Calculated properties

| crystal | method | remark | result |
|---|---|---|---|
| LiF (100)/KAgO (110) heterointerface | r2SCAN+rVV10 with HSE06 band edges | - | valence band lineup (LiF measured from KAgO) -4.42 eV; conduction band lineup (LiF measured from KAgO) 4.47 eV |
| CaO (100) contacted by Hf3Si2 (100) | r2SCAN+rVV10 with HSE06 band edges | this method failed a lab check: a barrier's change between two metals on one substrate | electron Schottky barrier 1.21 eV; hole Schottky barrier 4.10 eV |